Computed values

When LiOsCl$_6$ (#166) (under 1 GPa) is calculated with r2SCAN, the maximum spin magnetic moment on a single atom is 2.086 μB.
When PbHg$_2$SeTe$_2$ (#156) (fixed PbCd$_2$SeTe$_2$ cell) is calculated with LDA (remark: doubtful: the gap is so narrow that the bands may be crossed or inverted), the calculated energy band gap is 0.12 eV.
When Nb$_7$Cu (#139) is calculated with GFN1-xTB (tight binding), the elastic constant C$_{44}$ is 47.51 GPa, the Poisson's ratio (Hill) is 0.344, the aggregate compressional wave velocity V$_P$ is 4.209 km/s, the v$_t$ (polycrystal) is 2.055 km/s and the Θ$_D$ (elastic) is 260.3 K.
When RbKCl2F12 (R-3) (+2% biaxial strain in the (11-20) plane, other dimensions held) is calculated with r2SCAN (remark: doubtful), the hole effective mass (harmonic mean over directions) is 6.025 m_e.
We ran PBEsol on Ba$_2$SnBi$_2$ (#36) and found that its cell volume per atom is 38.5 Å^3/atom.
We ran r2SCAN on NaPuCO5 (P63/mmc, hexagonal) (remark: doubtful; without LO-TO splitting) and found that its maximum zone-center phonon frequency (no LO-TO splitting) is 1475 1/cm.
When CuInNiSn2 (P3m1) is calculated with r2SCAN, the cell volume per atom is 19.4 Å^3/atom.
When YScCu$_2$Te$_4$ (#10) is calculated with N12, the R(589 nm) is 39.66 %, the real refractive index (589 nm) is 3.381, the Im(ñ) at 589 nm is 1.795, the real refractive index (193 nm) is 1.630 and the Im(ñ) at 193 nm is 2.088.
We ran SOGGA11 on CsCl-type ThBi and found that its cell volume per atom is 28.7 Å^3/atom.
We ran HSE06 on SrMgYTaO$_6$ (#216) and found that its calculated energy band gap is 4.70 eV.
We ran rev-vdW-DF2 on Pb$_2$HgS$_2$I$_2$ (#12) (remark: doubtful) and found that its hole effective mass (harmonic mean over directions) is 1.198 m_e.
We ran PBEsol on TiMoTaC3 (C2/m) and found that its density of states within about 0.4 eV of the Fermi energy is 0.385 states/eV per atom and its energy relative to the Imm2 ordering is 3.276 meV/atom.
When CdHg3STe3 (Pmm2) is calculated with LAK, the R(589 nm) is 35.31 %, the real refractive index (589 nm) is 3.532, the Im(ñ) at 589 nm is 1.140, the real refractive index (193 nm) is 1.775 and the Im(ñ) at 193 nm is 1.993.
When Co4Ga (I4/m) (-1.2% biaxial strain in the (001) plane) is calculated with HSE06, the net magnetic moment μ is 1.32 μ_B/atom.
We ran r2SCAN on Ta6TiRu (I4/mmm) and found that its theoretical density is 14.90 g/cc, its mean nearest-neighbour (NN) spacing is 2.793 angstrom, its a-axis length is 4.620 angstrom, its cell parameter along the c axis is 12.89 angstrom and its mean distance between the titanium site and the 8 closest atoms is 2.787 angstrom.
When SnGa4S7 (Pc) is calculated with r2SCAN, the hole effective mass (harmonic mean over directions) is 1.456 m_e.